tetragonal TaNb₄C₄(001) surface (I4/m) / DFT-r2SCAN / surface energy: 1.86 J/m2
Ba8Sr8Ti15GeO48 (I4mm), (110) surface / DFT-r2SCAN / surface energy: 1.17 J/m2
antiperovskite Sr₃PbO(110) surface (Pm-3m) / DFT-r2SCAN / surface energy: 0.70 J/m2
hexagonal TlMo₃Te₃(10-10) surface (P6₃/m) / DFT-PBEsol / surface energy: 0.14 J/m2